compound; symmetry; system; theory; remark; result
YAG (Y3Al5O12); #230; interstitial chlorine (Cl_i); r²SCAN with HSE06 band edges; a lower state may be missing; upper limit of the stable charge-state range 3 e
MgZn3Se4; P-43m; Ti on Zn's site, an ordered alloy; DD-RSH-CAM; this method missed its lab check; "upper limit of the stable charge-state range 2 e; minimum stable charge state 0.00 e"
cubic SrTiO3; -; gold-on-titanium substitution (Au_Ti); DD-RSH-CAM; a further charge may be stable; "upper limit of the stable charge-state range 1 e; minimum stable charge state -3 e"
rutile MgF2; -; barium-on-magnesium substitution (Ba_Mg); r²SCAN with HSE06 band edges; a further charge may be stable; "upper limit of the stable charge-state range 1 e; minimum stable charge state 0.00 e"
ordered Mg0.5Zn0.5Se; #115; interstitial gold (Au_i), ordered alloy; r²SCAN+rVV10 with HSE06 band edges; "a lower state may be missing; a further charge may be stable"; "upper limit of the stable charge-state range 1 e; minimum stable charge state -1 e"
rhombohedral Bi2Te3; R-3m; K on Bi's site; DD-RSH-CAM; "a further charge may be stable; this method missed its lab check"; "upper limit of the stable charge-state range 0.00 e; minimum stable charge state -2 e"
ordered Mg0.5Zn0.5O; #26; boron-on-oxygen substitution (B_O), chemically ordered alloy, host site 2a with 2 Mg/2 Zn coordination, d_avg = 1.98 Å; DD-RSH-CAM; a further charge may be stable; "upper limit of the stable charge-state range 5 e; minimum stable charge state -1 e"
Al7BN8; #8; interstitial iron (Fe_i), ordered alloy; DD-RSH-CAM; "a lower state may be missing; this method missed its lab check"; upper limit of the stable charge-state range 3 e
monoclinic HfO2; P21/c; Br on O's site, on the 4e site with 3 Hf + 1 O neighbours at a mean 2.19 Å; hybrid DFT (HSE06); "a further charge may be stable; this method missed its lab check"; upper limit of the stable charge-state range 3 e
paratellurite (TeO2); -; rhodium-on-tellurium substitution (Rh_Te); r²SCAN with HSE06 band edges; "a further charge may be stable; the carriers may be the host's own; a charge may not be stable"; "upper limit of the stable charge-state range 4 e; minimum stable charge state -5 e"
alpha-GeSe; Pnma; Gd on Ge's site; r²SCAN+rVV10 with HSE06 band edges; "a further charge may be stable; this method missed its lab check"; "upper limit of the stable charge-state range 1 e; minimum stable charge state 0.00 e"
normal spinel MgAl2O4; -; iridium-on-magnesium substitution (Ir_Mg); DD-RSH-CAM; a further charge may be stable; "upper limit of the stable charge-state range 3 e; minimum stable charge state -3 e"
zinc-blende InAs; -; interstitial cobalt (Co_i); hybrid DFT (HSE06); "a lower state may be missing; a charge may not be stable; a further charge may be stable; this method missed its lab check"; upper limit of the stable charge-state range 2 e
ordered GeSe0.25S0.75; #2; phosphorus-on-selenium substitution (P_Se), ordered alloy; DD-RSH-CAM; this method missed its lab check; "upper limit of the stable charge-state range 0.00 e; minimum stable charge state -1 e"
GaAl3P4; P-43m; I on P's site, an ordered alloy; hybrid DFT (HSE06); a further charge may be stable; "upper limit of the stable charge-state range 2 e; minimum stable charge state 0.00 e"
orthorhombic Sb2Se3; #62; bromine-on-selenium substitution (Br_Se), Wyckoff position 4c, coordinated by 3 Sb at an average distance of 2.76 Å; DD-RSH-CAM; "a lower state may be missing; this method missed its lab check"; "upper limit of the stable charge-state range 1 e; minimum stable charge state -1 e"
ordered In0.25Al0.75P; #215; manganese-on-aluminum substitution (Mn_Al), ordered alloy; r²SCAN with HSE06 band edges; this method missed its lab check; "upper limit of the stable charge-state range 1 e; minimum stable charge state -1 e"
ordered ZnSe0.25S0.75; #215; tungsten-on-zinc substitution (W_Zn), ordered alloy; hybrid DFT (HSE06); -; upper limit of the stable charge-state range 2 e
zinc-blende GaSb; #216; palladium-on-gallium substitution (Pd_Ga); r²SCAN+rVV10 with HSE06 band edges; a further charge may be stable; "upper limit of the stable charge-state range 0.00 e; minimum stable charge state -2 e"
ferroelectric LiNbO3; R3c; Pd on Nb's site; hybrid DFT (HSE06); a further charge may be stable; "upper limit of the stable charge-state range 4 e; minimum stable charge state -4 e"
zinc-blende CdTe; -; palladium-on-cadmium substitution (Pd_Cd); DD-RSH-CAM; -; upper limit of the stable charge-state range 1 e
AlSb; #216; selenium-on-antimony substitution (Se_Sb); DD-RSH-CAM; this method missed its lab check; "upper limit of the stable charge-state range 1 e; minimum stable charge state 0.00 e"
Si2CN4; #41; rhenium-on-carbon substitution (Re_C); DD-RSH-CAM; "the carriers may be the host's own; a charge may not be stable; a further charge may be stable"; upper limit of the stable charge-state range 3 e
cubic AlP; -; rhenium-on-aluminum substitution (Re_Al); DD-RSH-CAM; -; upper limit of the stable charge-state range 2 e